With PBEsol, we obtain for tetragonal Ce2 Fe1 Ru1 Si2 (P-4m2) a volume per atom of 18.4 Å³/atom.